adsorbate-free Rh(111), surface Rh atom (bonded to H and 9 Rh, and to Si of the adsorbate; 0.2 Å above the adsorbate-free surface's top heavy atom) beside reacted SiH(NMe2)3 (split into C6H18N3Si (on Rh) and H (on Rh)), adsorbed at a surface density of 1.01 × 10¹⁴ per cm²
functional: r2SCAN on r2SCAN+rVV10 geometries
remark: other products may be lower
ground-state partial charge on Rh from Bader analysis: -0.41 e
final-state Bader charge of Rh, including the core-hole charge: -0.44 e

Ga substituting for one W atom at a depth of 1.5 Å in W(100)
functional: r2SCAN+rVV10 on rescaled rev-vdW-DF2 geometries
remark: the same calculation in rev-vdW-DF2 missed its lab check on pure metals
ΔE_sub (Ga from GaH3(g) − 3/2 H2(g), W to W(s)): -0.65 eV
seg. energy (ref. like site at depth 4.6 Å, negative favors this site): -0.16 eV

adsorbate-free Ru(0001), C atom (in C4H11OSi; bonded to 3 H and Si) of reacted SiMe3(OEt) (split into C4H11OSi (on Ru) and CH3 (on Ru)), adsorbed at a surface density of 0.99 × 10¹⁴ per cm²
functional: r2SCAN on r2SCAN+rVV10 geometries
remark: other products may be lower
ground-state partial charge on C from Bader analysis: -0.75 e
final-state Bader charge of C, including the core-hole charge: -1.40 e
increase in the adsorbate's Bader electron population with the core hole (an overestimate of the charge transfer): 0.60

gas-phase dissociative electron attachment e⁻ + ZnMe2(thf) → ZnMe(thf)⁻ (as loosely held pieces) + CH3, thf: tetrahydrofuran
functional: PBE0-D3(BJ)//ωB97X-D3(BJ)
remark: not checked against measurements
thermochemical threshold at 0 K: 2.29 eV

V_O–2F complex near the interface of a-Al2O3 on a-InGaZnO4, 1.4 Å from interface 2 on the amorphous Al2O3 side
functional: HSE06
remark: one site in one model; not checked against measurements
binding energy against dissociation into 2 free F atoms (positive = bound), with charge 0 conserved: 11.35 eV

intermediate in the gas-phase ligand metathesis TaI5 + Al(CH3)2Cl → TaClI4 + Al(CH3)2I, singlet spin state, old bonds retained alongside the new
functional: ωB97M-V//ωB97X-D3(BJ)
remark: not checked against measurements
enthalpy relative to the separated reactants at 298 K: -87.2 kJ mol⁻¹

amorphous InGaZnO4 with 6.9 OH per nm², surface O atom (bonded to 2 Zn, and to Zr of the adsorbate; 0.2 Å below the adsorbate-free surface's top heavy atom) beside the adsorbed product of the step O-ZrCl3* + H2O → O-ZrCl2(OH)* + HCl (earlier: ZrCl4 binds at O-H and loses Cl as HCl), coverage 0.86 per nm²
functional: r2SCAN+rVV10
remark: one small patch, and a learned potential made the glass; the surface is metastable, as it has a lower form; the product may have lower forms
d_min(O–Zn): 1.96 Å
longest O-Zn bond distance: 1.97 Å
oxygen–zirconium bond distance to the adsorbate: 1.95 Å

gaseous Mo(NtBu)Br, name: bromo(tert-butylimido)molybdenum
functional: ωB97M-V//ωB97X-D3(BJ)
cation relaxation energy (E_relaxed − E_neutral geometry): -0.49 eV
energy of the optimised anion relative to the vertically formed anion: -0.09 eV

reaction Ru(dmbd)(CO)* → Ru(dmbd)* + CO* on Al-terminated RuAl(100), dmbd: 2,3-dimethylbutadiene
functional: rev-vdW-DF2
remark: this method puts whole depositions too far uphill
Δ_rE for separately adsorbed species: 1.59 eV

VO(OiPr)3 adsorbed on α-cristobalite SiO2(101) with 4.9 single silanols per nm², molecular adsorption, coverage 0.61 nm⁻²
functional: ωB97M-V//r2SCAN+rVV10
remark: the same calculation in r2SCAN+rVV10 missed its lab check
adsorbate binding energy E_b (more negative = stronger binding): -1.40 eV

(100)-oriented TiO2/HfO2 superlattice in the rutile structure, stress-free P2 phase, 1/3 cation-plane repeat, a, b, c directions of ideal rutile
functional: r2SCAN+rVV10
remark: not checked against measurements; undoped rutile TiO2 comes out much too soft
mean Ti polar displacement along the a axis: 0.000 Å
mean polar off-centring of titanium along the b axis: 0.000 Å
average polar displacement of Ti along c: 0.253 Å
ionic dipole moment per unit volume from formal charges: 12.1 μC cm⁻²

Mo (Im-3m), chlorine in an interstitial position (Cl_i), p(Cl2) = 1 bar, compound formation neglected
functional: r2SCAN
remark: not checked against measurements
base-10 logarithm of the solid solubility of chlorine at 100 °C in atoms per matrix atom: -88.3
base-10 logarithm of the solid solubility of chlorine at 400 °C in atoms per matrix atom: -50.8
base-10 logarithm of the solid solubility of chlorine at 800 °C in atoms per matrix atom: -33.4

interstitial H in amorphous In-Ga-Zn oxide (In:Ga:Zn = 4:2:3)
functional: HSE06
remark: a learned potential made the glass; not checked against measurements; only 10 of 24 sites gave a value; a larger cell would probably lower r2SCAN's barrier at most sites
standard deviation over sites of the lowest single-hop barrier, charge -1, from H on metal to a hydroxyl: 0.46 eV

gas-phase EI fragmentation pathway IrF2Cl2 + e⁻ → IrFCl2 + F⁺ + 2e⁻
functional: B2GP-PLYP-D3(BJ)//ωB97X-D3(BJ)
remark: not checked against measurements
thermochemical threshold at 0 K: 20.68 eV

commensurately strained AlAs on (001) GaAs, Al atom (bonded to 4 As at 2.46 Å; 6.4 Å into the AlAs from the interface) in a stack
functional: HSE06 ΔSCF
remark: atoms' shifts narrowly missed their lab check; one small model of the interface; the frozen core made Al's shifts 12% off in test molecules
E_B − ⟨E_B⟩ for Al 2p (average taken inside the AlAs): 0.00 eV

monoclinic ZrO2 (P21/c), substitutional osmium impurity at the zirconium site (OsZr), total spin moment of 2 μB in the +2 charge state and 3 μB in the +1 charge state
functional: HISS
remark: this method missed its lab check
(2+/1+) charge transition level above the VBM: 1.58 eV
(2+/1+) charge transition level below the CBM: 4.55 eV